- MnTaP2 (space group P-3m1): MACE-MPA-0 (machine-learned potential) VRH shear modulus G 84.37 GPa, aggregate Young's modulus Y (VRH) 214.7 GPa, C11 215.5 GPa, C12 105.0 GPa, C13 133.0 GPa, C33 260.2 GPa
- FeRhGe (space group P-62m, #189): SevenNet-l3i5 (machine-learned potential) VRH shear modulus G 41.68 GPa, aggregate Young's modulus Y (VRH) 115.8 GPa, C11 242.0 GPa, C12 154.2 GPa, C13 157.6 GPa, C33 178.5 GPa
- ordered CdSe0.5Te0.5 (space group P-4m2, #115): PET-OMat-S (machine-learned potential) VRH shear modulus G 14.18 GPa, aggregate Young's modulus Y (VRH) 38.00 GPa, energy relative to the P3m1 phase -4.15 meV/atom
- CaHfCu10 (space group P6/mmm, #191): PET-OMat-S (machine-learned potential) VRH shear modulus G 45.96 GPa, aggregate Young's modulus Y (VRH) 121.5 GPa, C11 173.6 GPa, C12 79.43 GPa, C13 80.22 GPa, C33 198.7 GPa